Calculated properties

Calculations on the band of the antisymmetric Si-F stretch of F bonded to Si (the higher in wavenumber of 2 such; one mode per cell) at the reacting site before the step F* + SiF3* → SiF4 (earlier: SiF4 dissociates at its bond to F) on clean Ir(111) surface (1.0 nm² cell) with r2SCAN+rVV10 (remark: such values missed their lab check in r2SCAN+rVV10) yield a harm. freq. of 936 cm⁻¹.
With r2SCAN+rVV10, we obtain for the band of the antisymmetric deformation of CH3 bonded to Mo and Si (mixed with the umbrella of CH3 bonded to Mo and Si; the lower in wavenumber of 2 such; 2 modes per cell) at the reacting site before the step F* + SiMe3* → SiMe3F (earlier: SiMe3F dissociates at its bond to F) on clean Mo(110) surface (1.1 nm² cell) (remark: such values missed their lab check in r2SCAN+rVV10) a lowest harmonic frequency in the band of 1300 cm⁻¹ and a highest harmonic normal-mode frequency within the band of 1312 cm⁻¹.
Calculations on the reaction O-Zr(C5H5)(NMe2)2* + H2O → O-Zr(C5H5)(NMe2)(OH)* + HNMe2 (co-reactant's ligand exchange; following O-H* + ZrCp(NMe2)3 → O-Zr(C5H5)(NMe2)2* + HNMe2; the grafted Zr is bonded to two O of the surface) on amorphous InGaZnO4 surface with an OH density of 6.9 nm⁻² (1.16 nm² cell) with transition-state theory on rev-vdW-DF2//r2SCAN+rVV10 (remark: r2SCAN+rVV10 missed its lab check on barriers; a higher saddle may lie on the way; a lower path may exist; one patch of a glass that a learned potential made; the products lie above the transition state; the saddle may be that of another motion) yield a log10(rate/s⁻¹) per free site from the gas at 1 Torr, 100 °C of 3.5, a log10(rate/s⁻¹) per free site from the gas at 1 Torr, 200 °C of 3.3, a log10(rate/s⁻¹) per free site from the gas at 1 Torr, 300 °C of 3.2, a log10(rate/s⁻¹) per free site from the gas at 1 Torr, 400 °C of 3.1, a log10 k (s⁻¹) for barrier crossing from the adsorbed state, 100 °C of 3.6 and a log10 k (s⁻¹) for barrier crossing from the adsorbed state, 200 °C of 5.7.
Calculations on Sn-doped AlP (F-43m, 6.25% of Al sites substituted, 1.5×10²¹ cm⁻³) (periodic array of neutral dopants, at the undoped r2SCAN lattice, no spin-orbit coupling) with TASK on r2SCAN geometries (remark: not checked against measurements) yield a number of free electrons per dopant atom of 1.